Calculated properties

| Crystal | Theory | Remark | Result | measured |
|---|---|---|---|---|
| junction between CdTe and Mg$_{0.1875}$Cd$_{0.8125}$Te, pseudomorphic on CdTe(001) | HSE06+SOC | - | conduction band offset ΔE$_c$ (positive if lower in CdTe) 0.170 eV; valence band offset ΔE$_v$ (positive if lower in Mg0.1875Cd0.8125Te) 0.119 eV; calculated bandgap of CdTe 1.27 eV; calculated bandgap of Mg0.1875Cd0.8125Te 1.55 eV | - |
| junction between In$_{0.1875}$Al$_{0.3125}$Ga$_{0.5}$As$_{0.75}$P$_{0.25}$ and In$_{0.8125}$Ga$_{0.1875}$As$_{0.0625}$P$_{0.9375}$, pseudomorphic on Al$_{0.75}$Ga$_{0.25}$As(001) | HSE06+SOC | - | conduction band offset ΔE$_c$ (positive if lower in In$_{0.1875}$Al$_{0.3125}$Ga$_{0.5}$As$_{0.75}$P$_{0.25}$) -0.384 eV; valence band offset ΔE$_v$ (positive if lower in In$_{0.8125}$Ga$_{0.1875}$As$_{0.0625}$P$_{0.9375}$) 0.0872 eV; calculated bandgap of In$_{0.1875}$Al$_{0.3125}$Ga$_{0.5}$As$_{0.75}$P$_{0.25}$ 1.79 eV; calculated bandgap of In$_{0.8125}$Ga$_{0.1875}$As$_{0.0625}$P$_{0.9375}$ 1.50 eV | - |
| junction between Ge and Si$_{0.03125}$Ge$_{0.84375}$Sn$_{0.125}$, pseudomorphic on Ge(001) | HSE06+SOC | - | conduction band offset ΔE$_c$ (positive if lower in Ge) -0.0509 eV; valence band offset ΔE$_v$ (positive if lower in Si$_{0.03125}$Ge$_{0.84375}$Sn$_{0.125}$) -0.229 eV; calculated bandgap of Ge 0.716 eV; calculated bandgap of Si$_{0.03125}$Ge$_{0.84375}$Sn$_{0.125}$ 0.436 eV | - |
| junction between In$_{0.5625}$Ga$_{0.4375}$As$_{0.8125}$P$_{0.1875}$ and InP, pseudomorphic on InP(110) | HSE06+SOC | - | conduction band offset ΔE$_c$ (positive if lower in In$_{0.5625}$Ga$_{0.4375}$As$_{0.8125}$P$_{0.1875}$) 0.246 eV; valence band offset ΔE$_v$ (positive if lower in InP) 0.391 eV; calculated bandgap of In$_{0.5625}$Ga$_{0.4375}$As$_{0.8125}$P$_{0.1875}$ 0.747 eV; calculated bandgap of InP 1.38 eV | - |
| junction between In$_{0.5}$Al$_{0.5}$As$_{0.3125}$P$_{0.6875}$ and In$_{0.1875}$Al$_{0.0625}$Ga$_{0.75}$As$_{0.75}$P$_{0.25}$, pseudomorphic on GaAs(110) | HSE06+SOC | - | conduction band offset ΔE$_c$ (positive if lower in In$_{0.5}$Al$_{0.5}$As$_{0.3125}$P$_{0.6875}$) -0.0839 eV; valence band offset ΔE$_v$ (positive if lower in In$_{0.1875}$Al$_{0.0625}$Ga$_{0.75}$As$_{0.75}$P$_{0.25}$) -0.373 eV; calculated bandgap of In$_{0.5}$Al$_{0.5}$As$_{0.3125}$P$_{0.6875}$ 1.88 eV; calculated bandgap of In$_{0.1875}$Al$_{0.0625}$Ga$_{0.75}$As$_{0.75}$P$_{0.25}$ 1.42 eV | - |
| junction between GaAs and GaP$_{0.125}$As$_{0.875}$, pseudomorphic on GaAs(001) | HSE06+SOC | - | conduction band offset ΔE$_c$ (positive if lower in GaAs) 0.0630 eV; valence band offset ΔE$_v$ (positive if lower in GaP0.125As0.875) 0.0336 eV; calculated bandgap of GaAs 1.30 eV; calculated bandgap of GaP0.125As0.875 1.40 eV | - |
| junction between Ga$_{0.25}$Al$_{0.75}$As and AlAs, pseudomorphic on GaAs(001) | HSE06+SOC | - | conduction band offset ΔE$_c$ (positive if lower in Ga0.25Al0.75As) -0.142 eV; valence band offset ΔE$_v$ (positive if lower in AlAs) 0.153 eV; calculated bandgap of Ga0.25Al0.75As 1.96 eV; calculated bandgap of AlAs 1.97 eV | - |
| junction between Ga$_{0.5}$In$_{0.5}$As and InP$_{0.1875}$As$_{0.8125}$, pseudomorphic on InP(001) | HSE06+SOC | - | conduction band offset ΔE$_c$ (positive if lower in Ga0.5In0.5As) -0.0933 eV; valence band offset ΔE$_v$ (positive if lower in InP0.1875As0.8125) -0.0480 eV; calculated bandgap of Ga0.5In0.5As 0.652 eV; calculated bandgap of InP0.1875As0.8125 0.511 eV | - |
| junction between Na$_{0.5}$K$_{0.5}$TaO$_3$ and CaSn$_{0.75}$Hf$_{0.25}$O$_3$, pseudomorphic on SrTiO$_3$(001) | a dielectric-dependent hybrid+SOC | this method failed a lab check: barrier for electrons | conduction band offset ΔE$_c$ (positive if lower in Na0.5K0.5TaO3) 1.48 eV | - |
| junction between Al$_{0.4375}$Ga$_{0.5625}$As$_{0.75}$P$_{0.25}$ and Ge, pseudomorphic on AlAs$_{0.75}$P$_{0.25}$(110) | HSE06+SOC | this method failed a lab check: barrier for electrons | conduction band offset ΔE$_c$ (positive if lower in Al$_{0.4375}$Ga$_{0.5625}$As$_{0.75}$P$_{0.25}$) -0.296 eV | - |
| junction between NaTaO$_3$ and KTaO$_3$, pseudomorphic on KTaO$_3$(001) | a dielectric-dependent hybrid+SOC | this method failed a lab check: barrier for electrons | conduction band offset ΔE$_c$ (positive if lower in NaTaO$_3$) -0.330 eV | - |
| junction between Pb$_{0.5}$Ba$_{0.5}$HfO$_3$ and SrHf$_{0.25}$Zr$_{0.75}$O$_3$, pseudomorphic on Ca$_{0.5}$Pb$_{0.5}$HfO$_3$(001) | a dielectric-dependent hybrid+SOC | this method failed a lab check: barrier for electrons | conduction band offset ΔE$_c$ (positive if lower in Pb0.5Ba0.5HfO3) 1.10 eV | - |
| InAs0.125Sb0.875/In0.9375Al0.0625Sb on In0.9375Al0.0625Sb(001) | HSE06+SOC | a layer has next to no gap | conduction band offset ΔE$_c$ (positive if lower in InAs$_{0.125}$Sb$_{0.875}$) 0.248 eV; valence band offset ΔE$_v$ (positive if lower in In$_{0.9375}$Al$_{0.0625}$Sb) 0.00781 eV; calculated bandgap of InAs$_{0.125}$Sb$_{0.875}$ -0.0626 eV; calculated bandgap of In$_{0.9375}$Al$_{0.0625}$Sb 0.193 eV | - |
| junction between AlSb and GaSb, pseudomorphic on AlSb(001) | HSE06+SOC | - | conduction band offset ΔE$_c$ (positive if lower in AlSb) -0.569 eV; valence band offset ΔE$_v$ (positive if lower in GaSb) -0.508 eV; calculated bandgap of AlSb 1.54 eV; calculated bandgap of GaSb 0.466 eV | the interface of GaSb with AlSb: conduction band offset = 0.487 eV (AlSb's edge is the higher, 300 K), valence band offset = 0.4 eV (in size, superlattice, photoemission) |
| AlSb/AlAs0.0625Sb0.9375 on GaSb(001) | HSE06+SOC | - | conduction band offset ΔE$_c$ (positive if lower in AlSb) 0.00246 eV; valence band offset ΔE$_v$ (positive if lower in AlAs$_{0.0625}$Sb$_{0.9375}$) 0.0430 eV; calculated bandgap of AlSb 1.46 eV; calculated bandgap of AlAs$_{0.0625}$Sb$_{0.9375}$ 1.50 eV | - |
| junction between Sn$_{0.0625}$Ge$_{0.9375}$ and Hg$_{0.125}$Mg$_{0.875}$S$_{0.75}$Se$_{0.125}$Te$_{0.125}$, pseudomorphic on In$_{0.3125}$Ga$_{0.6875}$As(110) | HSE06+SOC | this method failed a lab check: barrier for electrons | conduction band offset ΔE$_c$ (positive if lower in Sn0.0625Ge0.9375) 0.311 eV | - |
| junction between Ga$_{0.4375}$Al$_{0.5625}$N and GaN, pseudomorphic on GaN(10$\bar{1}$0) | HSE06+SOC | - | conduction band offset ΔE$_c$ (positive if lower in Ga0.4375Al0.5625N) -0.558 eV; calculated bandgap of Ga0.4375Al0.5625N 4.12 eV; calculated bandgap of GaN 3.22 eV | - |
| junction between In$_{0.5625}$Al$_{0.0625}$Ga$_{0.375}$P and Ga$_{0.625}$In$_{0.375}$P, pseudomorphic on In$_{0.125}$Ga$_{0.875}$P(001) | HSE06+SOC | - | conduction band offset ΔE$_c$ (positive if lower in In$_{0.5625}$Al$_{0.0625}$Ga$_{0.375}$P) 0.0671 eV; valence band offset ΔE$_v$ (positive if lower in Ga0.625In0.375P) 0.0207 eV; calculated bandgap of In$_{0.5625}$Al$_{0.0625}$Ga$_{0.375}$P 1.96 eV; calculated bandgap of Ga0.625In0.375P 2.05 eV | - |
| junction between MgSe$_{0.6875}$S$_{0.3125}$ and Cd$_{0.75}$Hg$_{0.25}$S, pseudomorphic on InP(001) | HSE06+SOC | - | conduction band offset ΔE$_c$ (positive if lower in MgSe0.6875S0.3125) -1.64 eV; valence band offset ΔE$_v$ (positive if lower in Cd0.75Hg0.25S) -0.414 eV; calculated bandgap of MgSe0.6875S0.3125 3.65 eV; calculated bandgap of Cd0.75Hg0.25S 1.60 eV | - |
| Al0.3125Ga0.6875As/Al0.125Ga0.875As on AlAs0.75P0.25(001) | HSE06+SOC | - | conduction band offset ΔE$_c$ (positive if lower in Al$_{0.3125}$Ga$_{0.6875}$As) -0.171 eV; valence band offset ΔE$_v$ (positive if lower in Al$_{0.125}$Ga$_{0.875}$As) -0.108 eV; calculated bandgap of Al$_{0.3125}$Ga$_{0.6875}$As 1.75 eV; calculated bandgap of Al$_{0.125}$Ga$_{0.875}$As 1.47 eV | - |
| β-Al1.25Ga0.75O3/β-Al0.5Ga1.5O3 on β-AlGaO3(010) | a dielectric-dependent hybrid+SOC | - | conduction band offset ΔE$_c$ (positive if lower in β-Al$_{1.25}$Ga$_{0.75}$O$_3$) -0.858 eV; calculated bandgap of β-Al$_{1.25}$Ga$_{0.75}$O$_3$ 6.67 eV; calculated bandgap of β-Al$_{0.5}$Ga$_{1.5}$O$_3$ 5.67 eV | - |
| junction between Zn$_{0.4375}$Cd$_{0.1875}$Mg$_{0.375}$Se$_{0.5625}$Te$_{0.4375}$ and Zn$_{0.0625}$Cd$_{0.5625}$Mg$_{0.375}$Se, pseudomorphic on Zn$_{0.0625}$Cd$_{0.5625}$Mg$_{0.375}$Se(001) | HSE06+SOC | - | conduction band offset ΔE$_c$ (positive if lower in Zn$_{0.4375}$Cd$_{0.1875}$Mg$_{0.375}$Se$_{0.5625}$Te$_{0.4375}$) -0.457 eV; valence band offset ΔE$_v$ (positive if lower in Zn$_{0.0625}$Cd$_{0.5625}$Mg$_{0.375}$Se) 0.529 eV; calculated bandgap of Zn$_{0.4375}$Cd$_{0.1875}$Mg$_{0.375}$Se$_{0.5625}$Te$_{0.4375}$ 2.06 eV; calculated bandgap of Zn$_{0.0625}$Cd$_{0.5625}$Mg$_{0.375}$Se 2.13 eV | - |
| Al0.75Ga0.25P/AlAs0.8125P0.1875 on GaAs(001) | HSE06+SOC | - | conduction band offset ΔE$_c$ (positive if lower in Al$_{0.75}$Ga$_{0.25}$P) 0.223 eV; valence band offset ΔE$_v$ (positive if lower in AlAs$_{0.8125}$P$_{0.1875}$) -0.112 eV; calculated bandgap of Al$_{0.75}$Ga$_{0.25}$P 1.85 eV; calculated bandgap of AlAs$_{0.8125}$P$_{0.1875}$ 1.96 eV | - |
| junction between YScO$_3$ and BaTiO$_3$, pseudomorphic on SrTiO$_3$(001) | a dielectric-dependent hybrid+SOC | this method failed a lab check: barrier for electrons | conduction band offset ΔE$_c$ (positive if lower in YScO$_3$) -3.50 eV | - |